Simulation summary

Task: estimate the TASK result for a sheet of InSiTe3 (+1.5% biaxial strain in its plane).
Answer: harmonic average of the effective mass of holes over crystal directions 0.406 m_0

Task: estimate the r2SCAN+rVV10 result for monoclinic CdGe2O2Cl2 [C2/m].
Answer: harmonic average of the effective mass of holes over crystal directions 1.829 m_0

Task: estimate the PBEsol result for monoclinic Bi2Sr2O7 [C2/m] (using the Ba2Bi2O7 cell parameters).
Answer: harmonic average of the effective mass of holes over crystal directions 2.622 m_0 and median optical transition energy E_med 4.033 eV

Q: What does PBEsol give for monoclinic CdMgCa2Sr2P4 [Cm] (+2% uniaxial deformation along [100])?
A: The harmonic average of the effective mass of holes over crystal directions is 0.365 m_0, the energy difference ΔE with respect to the unstrained lattice is 1.954 meV atom⁻¹ and the stress along the uniaxial loading direction (positive for tension) is 1.336 GPa.

Q: What does MGGAC give for trigonal Ca6SO2Br6 [P-31m] (using the Ca6SO2Cl6 cell parameters)?
A: The harmonic average of the effective mass of holes over crystal directions is 0.749 m_0.

Q: What does rev-vdW-DF2 give for Mo2S2SeTe [P3m1] (-3% biaxial strain in the (0001) plane, other dimensions held)?
A: The harmonic average of the effective mass of holes over crystal directions is 1.476 m_0, the energy difference ΔE with respect to the unstrained lattice is 28.52 meV atom⁻¹ and the mean in-plane stress σ∥ (positive = tensile) is -7.872 GPa.

Task: estimate the r2SCAN result for tetragonal SnGaAuSe4 [I-4].
Answer: harmonic average of the effective mass of holes over crystal directions 0.258 m_0

Q: What does LDA give for monoclinic AsSF [P2_1]?
A: The harmonic average of the effective mass of holes over crystal directions is 0.762 m_0.

Task: estimate the r2SCAN+D3(BJ) result for monoclinic BiAs5S2Te7 [Cm].
Answer: harmonic average of the effective mass of holes over crystal directions 0.306 m_0

Task: estimate the r2SCAN result for trigonal InBPSb [P3m1].
Answer: harmonic average of the effective mass of holes over crystal directions 0.180 m_0, shear modulus (VRH average) 50.15 GPa, Young's modulus E in the Hill approximation 123.6 GPa, elastic stiffness coefficient c11 148.2 GPa and elastic stiffness coefficient c12 40.95 GPa

Task: estimate the vdW-DF-C09 result for orthorhombic Li2RbCsBr4 [Imm2] (shear strain of +3.6% between the [100] and [010] directions) (remark: doubtful).
Answer: harmonic average of the effective mass of holes over crystal directions 1.037 m_0

Task: estimate the PBEsol result for monoclinic VHfO4 [C2/m] ((001) in-plane biaxial strain of +0.8%) (remark: doubtful: the gap is so narrow that the bands may be inverted).
Answer: harmonic average of the effective mass of holes over crystal directions 4.670 m_0

Task: estimate the HSE06 result for monoclinic CoGeF4 [C2/c].
Answer: harmonic average of the effective mass of holes over crystal directions 2.530 m_0 and maximum atom-resolved spin moment 2.709 Bohr magnetons

Task: estimate the LDA result for C4H5N3Se5 [P-1].
Answer: harmonic average of the effective mass of holes over crystal directions 1.164 m_0

Q: What does MVS give for tetragonal CO2 [P4_2/mnm] (at 6 gigapascals) (remark: doubtful)?
A: The harmonic average of the effective mass of holes over crystal directions is 2.092 m_0.

Task: estimate the r2SCAN+D3(BJ)+SOC result for orthorhombic CI3F [Pnma] (remark: doubtful).
Answer: harmonic average of the effective mass of holes over crystal directions 1.975 m_0